Relaxed structures from a DFT study of these cases:
- MoO2Cl2 adsorbed on a full inhibitor layer of aniline (bound by aniline + OH* → C6H6N* + H2O; 4.9 per nm²) on hydroxylated wurtzite ZnO(0001), with 5.6 bridging OH per nm²
- the reaction [C6H6N]* + MoO2Cl2 → Cl* + [C6H6N]MoO2Cl at a full inhibitor layer of aniline (bound by aniline + OH* → C6H6N* + H2O; 4.9 per nm²) on hydroxylated wurtzite ZnO(0001), with 5.6 bridging OH per nm²
- the reaction MoO2Cl2 → MoO2Cl* + Cl* at a full inhibitor layer of aniline (bound by aniline + OH* → C6H6N* + H2O; 4.9 per nm²) on hydroxylated wurtzite ZnO(0001), with 5.6 bridging OH per nm²
- MoO2Cl2 adsorbed on a full inhibitor layer of aniline (bound by aniline + OH* → C6H6N* + H2O; 4.9 per nm²), less one molecule per cell, on hydroxylated wurtzite ZnO(0001), with 5.6 bridging OH per nm²
- the reaction [C6H6N]* + MoO2Cl2 → Cl* + [C6H6N]MoO2Cl at a full inhibitor layer of aniline (bound by aniline + OH* → C6H6N* + H2O; 4.9 per nm²), less one molecule per cell, on hydroxylated wurtzite ZnO(0001), with 5.6 bridging OH per nm²
- the reaction MoO2Cl2 → MoO2Cl* + Cl* at a full inhibitor layer of aniline (bound by aniline + OH* → C6H6N* + H2O; 4.9 per nm²), less one molecule per cell, on hydroxylated wurtzite ZnO(0001), with 5.6 bridging OH per nm²

They can include metastable forms and reference structures, such as a clean host or a free molecule. Learned potentials proposed many of the starting structures, and made any amorphous part.

A slab (C36Cl2H46MoN6O68Zn64), relaxed in r2SCAN+rVV10 with the first 72 atoms held:
223
Lattice="12.9027 0 0 -6.4513 11.174 0 0 0 30" pbc="T T F"
H -0.041 1.796 6
H 6.411 1.796 6
H -1.653 4.59 6
H 4.798 4.59 6
H -3.266 7.383 6
H 3.185 7.383 6
H -4.879 10.177 6
H 1.572 10.177 6
O -0.044 1.796 6.964
O 3.194 1.811 6.997
O 6.407 1.796 6.964
O 9.645 1.811 6.997
O -1.657 4.589 6.964
O 1.581 4.605 6.997
O 4.794 4.589 6.964
O 8.033 4.605 6.997
O -3.27 7.383 6.964
O -0.032 7.398 6.997
O 3.182 7.383 6.964
O 6.42 7.398 6.997
O -4.883 10.176 6.964
O -1.644 10.192 6.997
O 1.569 10.176 6.964
O 4.807 10.192 6.997
Zn 4.696 0.817 7.592
Zn 11.148 0.817 7.592
Zn 1.662 0.919 7.625
Zn 8.113 0.919 7.625
Zn 3.084 3.61 7.592
Zn 9.535 3.61 7.592
Zn 0.049 3.712 7.625
Zn 6.5 3.712 7.625
Zn 1.471 6.404 7.592
Zn 7.922 6.404 7.592
Zn -1.564 6.506 7.625
Zn 4.887 6.506 7.625
Zn -0.142 9.197 7.592
Zn 6.309 9.197 7.592
Zn -3.177 9.299 7.625
Zn 3.275 9.299 7.625
O 1.54 0.836 9.559
O 7.991 0.836 9.559
O 4.808 0.884 9.586
O 11.26 0.884 9.586
O -0.073 3.629 9.559
O 6.379 3.629 9.559
O 3.196 3.677 9.586
O 9.647 3.677 9.586
O -1.686 6.423 9.559
O 4.766 6.423 9.559
O 1.583 6.471 9.586
O 8.034 6.471 9.586
O -3.298 9.216 9.559
O 3.153 9.216 9.559
O -0.03 9.264 9.586
O 6.421 9.264 9.586
Zn 3.163 1.796 10.166
Zn 9.615 1.796 10.166
Zn 1.551 4.59 10.166
Zn 8.002 4.59 10.166
Zn -0.062 7.383 10.166
Zn 6.389 7.383 10.166
Zn -1.675 10.177 10.166
Zn 4.776 10.177 10.166
Zn -0.034 1.787 10.272
Zn 6.417 1.787 10.272
Zn -1.647 4.58 10.272
Zn 4.804 4.58 10.272
Zn -3.26 7.374 10.272
Zn 3.191 7.374 10.272
Zn -4.873 10.168 10.272
Zn 1.578 10.168 10.272
O 9.61 1.736 12.125
O 7.937 4.574 12.145
O 1.502 4.66 12.138
O 3.191 1.819 12.162
O 6.428 1.781 12.228
O 0.003 1.854 12.232
O 4.778 4.513 12.206
O -1.689 4.588 12.208
O -3.297 7.318 12.198
O -0.051 7.422 12.154
O 3.249 7.392 12.19
O 6.359 7.389 12.156
O 1.548 10.103 12.223
O -4.866 10.189 12.221
O -1.658 10.173 12.162
O 4.832 10.171 12.164
Zn 11.264 0.877 12.72
Zn 9.563 3.622 12.687
Zn 8.019 0.796 12.831
Zn 1.618 0.88 12.84
Zn 4.789 0.856 12.832
Zn 3.086 3.698 12.8
Zn 4.8 6.375 12.836
Zn 7.947 6.432 12.795
Zn -1.624 6.472 12.81
Zn 1.59 6.526 12.795
Zn -3.244 9.199 12.783
Zn 3.208 9.244 12.839
Zn 6.385 3.631 12.93
Zn -0.052 3.734 12.874
Zn -0.091 9.239 12.947
Zn 6.435 9.222 12.855
O 9.518 3.529 14.619
O 11.345 0.934 14.698
O 2.842 3.786 14.741
O 1.748 6.724 14.717
O -3.272 9.025 14.698
O 8.068 0.684 14.777
O 1.644 0.928 14.828
O 4.809 0.872 14.807
O 4.78 6.147 14.758
O 7.842 6.448 14.762
O -1.576 6.47 14.757
O 3.313 9.288 14.786
O 6.378 3.609 14.916
O -0.164 3.809 14.871
O 6.532 9.261 14.866
O -0.178 9.256 14.959
Zn 0.022 1.925 15.247
Zn 4.901 10.261 15.233
Zn 9.621 1.71 15.302
Zn -1.896 4.607 15.341
Zn -3.306 7.179 15.35
Zn 3.231 1.939 15.414
Zn 8.017 4.564 15.415
Zn -4.715 10.198 15.434
Zn 6.506 1.703 15.509
Zn 4.602 4.357 15.528
Zn 1.39 4.916 15.492
Zn 6.258 7.289 15.478
Zn 0.011 7.371 15.532
Zn 3.42 7.43 15.491
Zn -1.854 10.182 15.502
Zn 1.574 10.057 15.586
O 9.519 5.376 16.522
H -4.589 8.08 16.8
N 4.921 7.732 16.946
N 4.138 2.858 17.007
N 0.691 6.13 17.047
H 5.144 8.721 17.03
N -3.362 10.46 16.966
H 5.03 2.377 17.138
O 0.186 1.932 17.305
H 1.468 6.743 17.302
N 1.985 9.381 17.345
O 5.156 10.555 17.32
H 3.19 0.197 17.412
N 7.005 1.598 17.377
H -1.123 4.199 17.448
H 2.988 9.229 17.357
Cl 10.194 2.057 17.496
H 6.388 4.222 17.512
H 9.64 5.332 17.478
H 7.365 0.68 17.619
H 1.051 2.223 17.699
C -4.077 8.255 17.748
H 1.82 4.039 17.769
H 3.431 5.738 17.951
C -3.498 9.503 17.994
H -0.497 10.016 18.239
C 3.52 2.806 18.266
C -0.963 4.841 18.309
C 0.011 5.838 18.251
C 4.871 7.295 18.293
Mo 12.186 0.62 18.386
C 7.224 2.446 18.428
C 6.852 3.805 18.405
C 2.274 3.397 18.522
H 8.222 6.36 18.533
C 1.585 9.594 18.649
C 4.02 6.267 18.698
C -4.2 7.303 18.753
O 0.709 0.01 19.039
H 6.321 8.732 18.978
C 0.266 9.922 19.011
H 5.097 1.646 19.169
C 4.132 2.111 19.328
C 5.622 7.959 19.275
C -3.104 9.775 19.304
C 0.313 6.526 19.434
H 1.094 7.277 19.435
H 10.463 3.82 19.488
C -1.673 4.587 19.478
C 6.951 4.594 19.543
H 6.585 5.609 19.51
H 3.534 9.181 19.453
H -2.719 10.761 19.522
C 7.795 1.968 19.633
H 8.128 0.939 19.674
C 2.516 9.454 19.698
C 1.66 3.283 19.773
H 0.702 3.76 19.937
C 3.887 5.944 20.042
C -3.778 7.579 20.04
H 3.211 5.151 20.333
C -3.244 8.834 20.31
C -0.067 10.133 20.343
Cl 11.103 0.916 20.356
C 3.525 2.02 20.569
C -1.38 5.295 20.638
C -0.373 6.254 20.609
C 5.478 7.643 20.618
H -1.077 10.413 20.598
C 7.917 2.773 20.749
C 7.48 4.096 20.727
C 2.275 2.589 20.801
H -3.888 6.835 20.818
C 4.599 6.639 21.011
C 2.167 9.639 21.023
H -2.929 9.083 21.317
H 4.04 1.49 21.363
H 6.061 8.185 21.354
C 0.866 9.994 21.363
H -0.113 6.808 21.503
H 7.533 4.721 21.61
H -1.926 5.09 21.551
H 8.351 2.353 21.651
H 1.796 2.505 21.768
H 2.924 9.513 21.789
H 4.478 6.39 22.057
H 0.584 10.165 22.395

A slab (C36Cl2H46MoN6O68Zn64), relaxed in r2SCAN+rVV10 with the first 72 atoms held:
223
Lattice="12.9027 0 0 -6.4513 11.174 0 0 0 30" pbc="T T F"
H -0.041 1.796 6
H 6.411 1.796 6
H -1.653 4.59 6
H 4.798 4.59 6
H -3.266 7.383 6
H 3.185 7.383 6
H -4.879 10.177 6
H 1.572 10.177 6
O -0.044 1.796 6.964
O 3.194 1.811 6.997
O 6.407 1.796 6.964
O 9.645 1.811 6.997
O -1.657 4.589 6.964
O 1.581 4.605 6.997
O 4.794 4.589 6.964
O 8.033 4.605 6.997
O -3.27 7.383 6.964
O -0.032 7.398 6.997
O 3.182 7.383 6.964
O 6.42 7.398 6.997
O -4.883 10.176 6.964
O -1.644 10.192 6.997
O 1.569 10.176 6.964
O 4.807 10.192 6.997
Zn 4.696 0.817 7.592
Zn 11.148 0.817 7.592
Zn 1.662 0.919 7.625
Zn 8.113 0.919 7.625
Zn 3.084 3.61 7.592
Zn 9.535 3.61 7.592
Zn 0.049 3.712 7.625
Zn 6.5 3.712 7.625
Zn 1.471 6.404 7.592
Zn 7.922 6.404 7.592
Zn -1.564 6.506 7.625
Zn 4.887 6.506 7.625
Zn -0.142 9.197 7.592
Zn 6.309 9.197 7.592
Zn -3.177 9.299 7.625
Zn 3.275 9.299 7.625
O 1.54 0.836 9.559
O 7.991 0.836 9.559
O 4.808 0.884 9.586
O 11.26 0.884 9.586
O -0.073 3.629 9.559
O 6.379 3.629 9.559
O 3.196 3.677 9.586
O 9.647 3.677 9.586
O -1.686 6.423 9.559
O 4.766 6.423 9.559
O 1.583 6.471 9.586
O 8.034 6.471 9.586
O -3.298 9.216 9.559
O 3.153 9.216 9.559
O -0.03 9.264 9.586
O 6.421 9.264 9.586
Zn 3.163 1.796 10.166
Zn 9.615 1.796 10.166
Zn 1.551 4.59 10.166
Zn 8.002 4.59 10.166
Zn -0.062 7.383 10.166
Zn 6.389 7.383 10.166
Zn -1.675 10.177 10.166
Zn 4.776 10.177 10.166
Zn -0.034 1.787 10.272
Zn 6.417 1.787 10.272
Zn -1.647 4.58 10.272
Zn 4.804 4.58 10.272
Zn -3.26 7.374 10.272
Zn 3.191 7.374 10.272
Zn -4.873 10.168 10.272
Zn 1.578 10.168 10.272
O 9.599 1.777 12.118
O -0.017 7.351 12.116
O 6.362 7.415 12.148
O -0.028 1.825 12.24
O 3.152 1.786 12.174
O 6.424 1.78 12.221
O 4.779 4.484 12.198
O -1.675 4.605 12.23
O 1.499 4.606 12.15
O 7.964 4.597 12.155
O 3.255 7.336 12.184
O -3.26 7.365 12.222
O 1.58 10.088 12.181
O -4.885 10.218 12.237
O -1.7 10.179 12.176
O 4.82 10.219 12.162
Zn 9.585 3.636 12.735
Zn 8.036 0.787 12.768
Zn 4.775 0.89 12.807
Zn 11.221 0.917 12.798
Zn 3.09 3.663 12.821
Zn 4.831 6.35 12.816
Zn 1.599 6.466 12.824
Zn 7.965 6.47 12.767
Zn -3.309 9.227 12.844
Zn -0.074 9.191 12.764
Zn 3.236 9.204 12.758
Zn 6.404 3.64 12.907
Zn -0.059 3.683 12.918
Zn -1.593 6.489 12.865
Zn 6.41 9.256 12.854
Zn 1.572 0.898 12.957
O 8.06 0.569 14.675
O 9.553 3.575 14.686
O 4.887 6.092 14.729
O 1.798 6.597 14.742
O 7.883 6.559 14.725
O -0.148 9.165 14.702
O 3.335 9.174 14.691
O 4.849 0.889 14.827
O 11.159 1.005 14.782
O 2.913 3.703 14.763
O -1.495 6.563 14.815
O -3.329 9.163 14.834
O 6.448 3.599 14.884
O -0.185 3.718 14.912
O 6.438 9.323 14.853
O 1.559 0.972 14.951
Zn -1.719 10.158 15.093
Zn 4.795 10.306 15.204
Zn -1.854 4.703 15.293
Zn 8.042 4.675 15.343
Zn 1.603 9.923 15.337
Zn 6.593 1.687 15.428
Zn -3.257 7.275 15.383
Zn 3.481 7.325 15.404
Zn -0.125 1.845 15.519
Zn 9.442 1.777 15.481
Zn 4.663 4.313 15.518
Zn 1.42 4.766 15.489
Zn 6.284 7.353 15.462
Zn 3.226 1.872 15.555
Zn -4.878 10.217 15.641
Zn 0.202 7.408 15.694
O 9.505 5.548 16.499
N 4.891 7.74 16.881
N 7.937 1.825 16.97
N 4.284 2.844 17.025
H 5.003 8.745 16.971
N 1.39 8.836 16.98
H -0.75 10.407 16.992
N 0.767 5.837 17.077
H 5.211 2.443 17.167
H -4.386 7.96 17.224
H 8.051 0.858 17.272
H -1.393 4.275 17.289
H 6.924 4.317 17.264
H 2.283 8.442 17.276
H 1.584 6.358 17.382
N -4.224 10.604 17.404
O -0.714 1.852 17.515
H 9.613 5.535 17.456
Cl 3.973 10.75 17.501
H 1.722 3.331 17.602
H 2.075 0.362 17.78
H -0.512 2.744 17.849
H 3.479 5.675 17.853
C -0.324 10.234 17.981
C 0.819 9.436 18.105
C 7.85 2.581 18.155
C 7.34 3.885 18.173
C -1.106 4.767 18.215
C 0.032 5.576 18.235
C 4.862 7.282 18.223
C -4.052 8.322 18.2
C 3.697 2.874 18.314
C -4.005 9.709 18.422
C 2.329 3.109 18.478
C 4.051 6.216 18.606
H 4.659 0.264 18.924
H 6.259 8.763 18.923
H 8.994 6.354 19.04
C -0.913 10.831 19.075
Mo 11.749 0.797 19.246
C -3.83 7.416 19.225
C 5.603 7.947 19.207
H 10.108 3.977 19.274
C -1.908 4.596 19.337
H 6.796 5.591 19.344
H 8.548 0.977 19.406
C 8.223 2.012 19.381
H 5.519 2.441 19.37
C 7.226 4.598 19.358
C 1.366 9.294 19.386
O 0.374 0.172 19.512
C 4.456 2.616 19.463
C 0.378 6.152 19.465
H 1.27 6.762 19.525
H 2.285 8.728 19.507
C 1.741 3.075 19.736
C -3.741 10.125 19.744
H 0.687 3.285 19.848
C 3.944 5.853 19.942
H 2.735 0.012 19.961
O 11.635 2.19 20.184
H 3.279 5.049 20.221
C -0.384 10.652 20.347
C -1.555 5.185 20.54
C 5.505 7.575 20.539
C -3.576 7.848 20.518
C 0.762 9.882 20.49
C 8.117 2.728 20.565
C 7.627 4.03 20.562
C -0.401 5.958 20.594
C 3.86 2.546 20.713
Cl 4.06 10.668 20.704
C -3.543 9.217 20.765
C 2.497 2.772 20.862
C 4.666 6.532 20.916
H -0.857 11.113 21.206
H -3.418 7.133 21.314
H 6.084 8.116 21.278
H -2.163 5.024 21.421
H 8.416 2.252 21.492
H 7.527 4.591 21.484
H -0.101 6.427 21.525
H 1.212 9.75 21.467
H 4.479 2.326 21.577
H 2.025 2.725 21.836
H -3.355 9.584 21.768
H 4.573 6.248 21.957

A slab (C36Cl2H46MoN6O68Zn64), relaxed in r2SCAN+rVV10 with the first 72 atoms held:
223
Lattice="12.9027 0 0 -6.4513 11.174 0 0 0 30" pbc="T T F"
H -0.041 1.796 6
H 6.411 1.796 6
H -1.653 4.59 6
H 4.798 4.59 6
H -3.266 7.383 6
H 3.185 7.383 6
H -4.879 10.177 6
H 1.572 10.177 6
O -0.044 1.796 6.964
O 3.194 1.811 6.997
O 6.407 1.796 6.964
O 9.645 1.811 6.997
O -1.657 4.589 6.964
O 1.581 4.605 6.997
O 4.794 4.589 6.964
O 8.033 4.605 6.997
O -3.27 7.383 6.964
O -0.032 7.398 6.997
O 3.182 7.383 6.964
O 6.42 7.398 6.997
O -4.883 10.176 6.964
O -1.644 10.192 6.997
O 1.569 10.176 6.964
O 4.807 10.192 6.997
Zn 4.696 0.817 7.592
Zn 11.148 0.817 7.592
Zn 1.662 0.919 7.625
Zn 8.113 0.919 7.625
Zn 3.084 3.61 7.592
Zn 9.535 3.61 7.592
Zn 0.049 3.712 7.625
Zn 6.5 3.712 7.625
Zn 1.471 6.404 7.592
Zn 7.922 6.404 7.592
Zn -1.564 6.506 7.625
Zn 4.887 6.506 7.625
Zn -0.142 9.197 7.592
Zn 6.309 9.197 7.592
Zn -3.177 9.299 7.625
Zn 3.275 9.299 7.625
O 1.54 0.836 9.559
O 7.991 0.836 9.559
O 4.808 0.884 9.586
O 11.26 0.884 9.586
O -0.073 3.629 9.559
O 6.379 3.629 9.559
O 3.196 3.677 9.586
O 9.647 3.677 9.586
O -1.686 6.423 9.559
O 4.766 6.423 9.559
O 1.583 6.471 9.586
O 8.034 6.471 9.586
O -3.298 9.216 9.559
O 3.153 9.216 9.559
O -0.03 9.264 9.586
O 6.421 9.264 9.586
Zn 3.163 1.796 10.166
Zn 9.615 1.796 10.166
Zn 1.551 4.59 10.166
Zn 8.002 4.59 10.166
Zn -0.062 7.383 10.166
Zn 6.389 7.383 10.166
Zn -1.675 10.177 10.166
Zn 4.776 10.177 10.166
Zn -0.034 1.787 10.272
Zn 6.417 1.787 10.272
Zn -1.647 4.58 10.272
Zn 4.804 4.58 10.272
Zn -3.26 7.374 10.272
Zn 3.191 7.374 10.272
Zn -4.873 10.168 10.272
Zn 1.578 10.168 10.272
O 9.556 1.812 12.092
O 1.494 4.611 12.148
O -0.039 7.349 12.14
O 6.344 7.413 12.149
O 4.832 10.212 12.134
O -0.016 1.814 12.223
O 3.181 1.788 12.167
O 6.4 1.802 12.218
O 4.78 4.525 12.212
O -1.678 4.57 12.214
O 7.953 4.607 12.164
O -3.282 7.364 12.228
O 3.257 7.384 12.195
O -1.663 10.15 12.213
O 1.587 10.084 12.192
O -4.859 10.188 12.233
Zn 8.02 0.8 12.739
Zn 11.189 0.915 12.699
Zn 4.788 0.868 12.819
Zn 9.575 3.649 12.767
Zn 3.096 3.669 12.788
Zn -1.633 6.438 12.823
Zn 1.618 6.476 12.786
Zn 7.938 6.476 12.786
Zn -0.033 9.18 12.823
Zn 3.262 9.25 12.823
Zn 1.589 0.878 12.894
Zn -0.065 3.667 12.917
Zn 6.398 3.652 12.918
Zn 4.815 6.382 12.869
Zn -3.289 9.217 12.88
Zn 6.405 9.256 12.861
O 7.99 0.62 14.633
O 11.02 1.091 14.607
O 9.505 3.639 14.715
O 2.92 3.729 14.731
O 1.812 6.637 14.716
O 4.869 0.841 14.843
O 4.822 6.172 14.804
O -1.6 6.452 14.773
O 7.823 6.58 14.751
O -0.037 9.105 14.826
O 3.406 9.325 14.757
O 6.453 9.319 14.832
O 1.622 0.942 14.869
O 6.408 3.624 14.917
O -0.164 3.663 14.892
O -3.267 9.155 14.895
Zn -1.629 10.116 15.148
Zn 4.887 10.462 15.348
Zn -0.159 1.735 15.382
Zn 9.391 1.813 15.419
Zn 8.001 4.714 15.375
Zn 1.434 4.776 15.445
Zn -3.309 7.244 15.387
Zn 3.43 7.473 15.449
Zn 1.662 10.016 15.43
Zn 6.584 1.711 15.45
Zn 3.231 1.875 15.463
Zn 4.634 4.352 15.514
Zn -1.862 4.612 15.48
Zn 0.071 7.245 15.468
Zn 6.22 7.432 15.497
Zn -4.859 10.232 15.605
O 9.447 5.584 16.579
O 12.108 0.454 16.793
N 7.957 1.769 17.001
N 4.219 2.797 16.991
N 0.599 5.859 16.959
N 4.802 7.9 16.958
H -0.446 3.374 17.121
H 8.178 7.98 17.107
H 5.027 8.889 17.073
H 8.141 0.786 17.223
H 5.151 2.421 17.159
H -0.565 10.667 17.155
N 1.886 9.679 17.313
H 12.789 0.091 17.38
H 6.862 4.198 17.404
H 1.641 3.319 17.478
H 9.532 5.563 17.541
H 1.265 6.425 17.485
N -4.582 10.569 17.493
H 3.481 5.662 17.627
H 2.778 9.323 17.636
C -0.925 4.105 17.76
H 1.952 0.338 17.861
C -0.389 5.4 17.854
C -0.351 10.158 18.099
C 7.747 2.414 18.233
C 3.554 2.691 18.231
C -4.69 8.263 18.159
C 7.154 3.681 18.317
C 4.577 7.411 18.262
C 0.943 9.634 18.302
C 2.188 2.977 18.352
H 10.599 2.656 18.528
C 3.85 6.235 18.479
C -4.632 9.633 18.484
C -1.938 3.674 18.618
H 8.123 6.245 18.838
C -0.889 6.242 18.855
H -2.29 10.555 18.895
H -0.491 7.246 18.951
C 8.18 7.285 19.132
C -1.313 10.138 19.096
H 5.613 9.027 19.235
H 5.273 1.961 19.304
H 8.481 0.765 19.409
C 8.04 1.757 19.443
C 4.227 2.235 19.375
C 5.028 8.124 19.381
C 6.826 4.249 19.542
C 1.531 2.857 19.571
H 0.478 3.101 19.632
C -2.437 4.528 19.587
H 6.312 5.202 19.569
C 1.219 9.102 19.582
C -1.881 5.805 19.715
C 3.572 5.795 19.768
H 2.205 8.689 19.774
O 11.896 0.532 19.941
H 2.994 4.892 19.91
C -4.627 9.957 19.86
H -4.582 11.002 20.149
H 9.67 4.205 20.246
C -1.023 9.608 20.35
H -2.247 6.483 20.476
C 8.2 7.62 20.482
C 3.57 2.114 20.589
C 0.256 9.103 20.579
C 7.721 2.333 20.665
C 2.22 2.436 20.703
C 7.109 3.582 20.726
C 4.761 7.673 20.665
C -4.655 8.966 20.829
C 4.025 6.512 20.87
H -1.781 9.591 21.123
H 8.161 6.846 21.24
H 4.123 1.756 21.45
H 5.144 8.233 21.512
H 0.507 8.684 21.548
Mo 11.595 0.603 21.592
H 7.931 1.786 21.577
H 1.713 2.352 21.657
H 6.831 4.018 21.678
H 3.807 6.163 21.872
H -4.647 9.257 21.873
Cl 3.235 10.688 22.075
Cl -1.384 2.742 22.29
O 6.422 11.01 22.362

A slab (C36Cl2H46MoN6O68Zn64), relaxed in r2SCAN+rVV10 with the first 72 atoms held:
223
Lattice="12.9027 0 0 -6.4513 11.174 0 0 0 30" pbc="T T F"
H -0.041 1.796 6
H 6.411 1.796 6
H -1.653 4.59 6
H 4.798 4.59 6
H -3.266 7.383 6
H 3.185 7.383 6
H -4.879 10.177 6
H 1.572 10.177 6
O -0.044 1.796 6.964
O 3.194 1.811 6.997
O 6.407 1.796 6.964
O 9.645 1.811 6.997
O -1.657 4.589 6.964
O 1.581 4.605 6.997
O 4.794 4.589 6.964
O 8.033 4.605 6.997
O -3.27 7.383 6.964
O -0.032 7.398 6.997
O 3.182 7.383 6.964
O 6.42 7.398 6.997
O -4.883 10.176 6.964
O -1.644 10.192 6.997
O 1.569 10.176 6.964
O 4.807 10.192 6.997
Zn 4.696 0.817 7.592
Zn 11.148 0.817 7.592
Zn 1.662 0.919 7.625
Zn 8.113 0.919 7.625
Zn 3.084 3.61 7.592
Zn 9.535 3.61 7.592
Zn 0.049 3.712 7.625
Zn 6.5 3.712 7.625
Zn 1.471 6.404 7.592
Zn 7.922 6.404 7.592
Zn -1.564 6.506 7.625
Zn 4.887 6.506 7.625
Zn -0.142 9.197 7.592
Zn 6.309 9.197 7.592
Zn -3.177 9.299 7.625
Zn 3.275 9.299 7.625
O 1.54 0.836 9.559
O 7.991 0.836 9.559
O 4.808 0.884 9.586
O 11.26 0.884 9.586
O -0.073 3.629 9.559
O 6.379 3.629 9.559
O 3.196 3.677 9.586
O 9.647 3.677 9.586
O -1.686 6.423 9.559
O 4.766 6.423 9.559
O 1.583 6.471 9.586
O 8.034 6.471 9.586
O -3.298 9.216 9.559
O 3.153 9.216 9.559
O -0.03 9.264 9.586
O 6.421 9.264 9.586
Zn 3.163 1.796 10.166
Zn 9.615 1.796 10.166
Zn 1.551 4.59 10.166
Zn 8.002 4.59 10.166
Zn -0.062 7.383 10.166
Zn 6.389 7.383 10.166
Zn -1.675 10.177 10.166
Zn 4.776 10.177 10.166
Zn -0.034 1.787 10.272
Zn 6.417 1.787 10.272
Zn -1.647 4.58 10.272
Zn 4.804 4.58 10.272
Zn -3.26 7.374 10.272
Zn 3.191 7.374 10.272
Zn -4.873 10.168 10.272
Zn 1.578 10.168 10.272
O 9.596 1.755 12.109
O 1.511 4.639 12.143
O -0.047 7.389 12.143
O 0.012 1.835 12.249
O 3.183 1.801 12.179
O 6.429 1.773 12.216
O 4.781 4.509 12.206
O -1.689 4.578 12.215
O 7.963 4.585 12.155
O -3.296 7.361 12.208
O 3.254 7.369 12.184
O 6.354 7.418 12.15
O 1.549 10.064 12.194
O -4.869 10.205 12.225
O -1.684 10.166 12.171
O 4.82 10.203 12.162
Zn 11.236 0.909 12.743
Zn 9.572 3.609 12.734
Zn 8.031 0.766 12.769
Zn 4.794 0.853 12.838
Zn 3.094 3.68 12.812
Zn 4.816 6.376 12.831
Zn -1.637 6.47 12.795
Zn 1.596 6.508 12.792
Zn 7.946 6.459 12.765
Zn 3.217 9.229 12.808
Zn 1.621 0.868 12.917
Zn 6.397 3.626 12.897
Zn -0.049 3.718 12.879
Zn -3.275 9.228 12.864
Zn -0.1 9.219 12.893
Zn 6.425 9.258 12.865
O 8.066 0.546 14.672
O 11.229 1.036 14.711
O 9.544 3.51 14.679
O -1.617 6.486 14.74
O 7.824 6.502 14.731
O 1.76 6.69 14.717
O 3.329 9.232 14.743
O 4.874 0.895 14.815
O 2.886 3.764 14.762
O 4.829 6.157 14.753
O -3.332 9.095 14.803
O 1.663 0.921 14.94
O 6.427 3.594 14.876
O -0.15 3.794 14.88
O -0.18 9.19 14.877
O 6.483 9.348 14.855
Zn 4.84 10.331 15.203
Zn -0.018 1.889 15.26
Zn -1.882 4.635 15.326
Zn 8.035 4.619 15.337
Zn 6.601 1.672 15.422
Zn -3.351 7.225 15.351
Zn 9.462 1.713 15.47
Zn 3.295 1.934 15.466
Zn 4.668 4.375 15.499
Zn 1.423 4.883 15.482
Zn 0.012 7.333 15.502
Zn 3.447 7.398 15.467
Zn 6.271 7.398 15.454
Zn 1.585 9.952 15.509
Zn -1.741 10.171 15.518
Zn -4.712 10.211 15.647
O 9.505 5.447 16.504
N 4.938 7.789 16.928
N 7.917 1.757 16.988
N 4.326 2.922 16.983
N 0.65 6.059 17.026
H 5.096 8.791 17.021
H 5.246 2.494 17.087
H -2.267 7.883 17.103
N -2.828 10.518 17.128
H 8.047 0.787 17.277
O -0.007 1.916 17.343
H -1.023 4.002 17.302
H 6.969 4.249 17.312
H 1.361 6.739 17.304
H 2.81 8.872 17.311
N 1.834 9.151 17.262
Cl 10.656 0.014 17.425
H 3.663 0.286 17.515
H 9.438 5.372 17.462
O -5.77 10.255 17.524
H 0.654 2.553 17.682
H 1.987 4.007 17.752
C -2.746 8.241 18.018
H -0.446 10.353 17.98
H 3.298 6.021 18.092
C 7.919 2.514 18.173
C 7.442 3.829 18.2
C -0.887 4.58 18.21
C -0.021 5.677 18.201
C -2.953 9.616 18.188
C 3.796 2.965 18.286
C 5.015 7.299 18.264
Mo 0.039 0.345 18.503
C 1.468 9.544 18.539
C 2.531 3.506 18.554
C 4.065 6.408 18.758
H 6.79 8.406 18.765
C 0.237 10.162 18.804
H -2.762 6.294 18.916
C -2.977 7.343 19.052
C 5.993 7.779 19.144
H 5.512 2.027 19.188
O 1.346 0.972 19.342
H 10.716 3.301 19.34
H 7.07 5.59 19.35
H 8.714 0.932 19.402
C 8.373 1.961 19.382
C 4.524 2.44 19.363
C -1.521 4.157 19.373
C 7.455 4.58 19.366
C 0.18 6.355 19.414
H 0.839 7.216 19.442
H 3.294 8.868 19.465
C -3.278 10.044 19.483
C 2.327 9.326 19.636
H -3.33 11.105 19.677
C 2.017 3.514 19.847
H 1.037 3.931 20.029
C 4.04 6.079 20.107
C -0.12 10.52 20.096
C -3.396 7.781 20.298
H -1.077 10.993 20.265
Cl 5.327 10.94 20.386
H 3.273 5.415 20.475
C 5.95 7.467 20.495
C -3.515 9.15 20.511
C 8.359 2.706 20.553
C 7.916 4.025 20.553
C -1.305 4.834 20.568
C -0.455 5.938 20.573
C 4.007 2.459 20.652
C 2.749 2.989 20.904
C 1.958 9.679 20.925
C 4.964 6.624 20.988
H -3.567 7.067 21.094
H 6.703 7.885 21.153
C 0.728 10.278 21.172
H 4.605 2.05 21.46
H 8.699 2.24 21.471
H -1.799 4.507 21.475
H 7.901 4.607 21.467
H -0.282 6.49 21.49
H -3.776 9.532 21.492
H 2.65 9.488 21.738
H 2.338 2.994 21.906
H 4.918 6.383 22.043
H 0.437 10.559 22.176
